Calculated properties

At the r²SCAN level, a neutral missing Au atom (site 4 of 5) in Zn3AgAu12 (P4/mmm) (32-atom simulation cell, with respect to the elemental phases) shows an E_f of 0.5 eV.
At the ωB97X level, a neutral Sb-on-S antisite (next to 2 Sb and 1 Y) in K2YSbS4 (P2/m) (32-atom cell) (remark: doubtful: the cells may be in different spin or electronic states, so their differences needn't come from the stated change) shows a calculated max. energy gap near EF of 4.464 eV.
At the r²SCAN level, In2AgNi2(11-20) (P-3m1) (slab thickness = 8.6 Å) shows a work function φ of 4.5 eV.
At the MGGAC level, SnV2S6 (C2/m) shows a total magnetic moment per atom of 0.2 μ_B/atom.
According to HSE, Pd3Pt4Mn (C2/m) has a D(E) averaged from about 0.4 eV below to about 0.4 eV above EF of 0.571 states/eV per atom, a spin polarization ratio near the Fermi energy of -22.77 % and a highest spin moment of any atom of 4.299 μ_B.
At the r2SCAN+SOC level, a neutral missing W atom in ordered W0.5Mo1.5N (P-4m2) (24-atom supercell) shows a D(E) averaged from about 0.4 eV below to about 0.4 eV above EF of 0.533 states/eV per atom.
According to AM05, a neutral Ti-on-Zr antisite in ordered Hf0.2Zr0.4Ti0.4N (Immm) (50-atom supercell) has a D(E) averaged from about 0.4 eV below to about 0.4 eV above EF of 0.406 states/eV per atom.
According to HSE12s, La2Ru3CoGa4 (C222) (remark: doubtful: the average over energy may be far from the value at the Fermi level itself, and can even change the other way) has a D(E) averaged from about 0.4 eV below to about 0.4 eV above EF of 0.354 states/eV per atom.
At the HSE level, a (001) film of ThC (about 8 Å thick, with Zr for the outermost Th) shows a D(E) averaged from about 0.2 eV below to about 0.2 eV above EF of 0.298 states/eV per atom.
According to SG4, GaCu2Y2(100) (Cmmm) (slab thickness = 8.1 Å) has a work function φ of 3.4 eV.
At the vdW-DF-cx level, FrCsKNbO4 (I-4) (remark: doubtful) shows a hole effective mass (harmonic mean over directions) of 4.661 mₑ.
According to r²SCAN, a neutral missing Co atom in a sheet of CoAgCl3 (20-atom supercell) (remark: not the ground state) has a thickness between the outermost atoms of 7.719 angstrom, an average outward breathing displacement of the defect's nearest neighbours of 0.098 angstrom and a maximum change in position of a host atom of 0.523 angstrom.
At the HSE level, the (010) surface of Sn5GeSe6 (C2/m) (6.2 Å film) (remark: doubtful: it includes the strain energy of another functional's geometry) shows a specific surface energy of 0.5 J/m2.
At the SCAN+rVV10 level, L21 GaNi2Ta shows a D(E) averaged from about 0.2 eV below to about 0.2 eV above EF of 0.506 states/eV per atom and a mean carrier speed at the Fermi energy of 4.004 10⁵ m/s.
According to vdW-DF3-opt2, the (101) surface of BaCa (P4/nmm) (8.3 Å film) (remark: doubtful: it includes the strain energy of another functional's geometry) has a specific surface energy of 0.5 J/m2.
According to LDA, SnGa2Mn2(0001) (P-3m1) (slab thickness = 5.0 Å) has a calculated energy gap of 0.0 eV.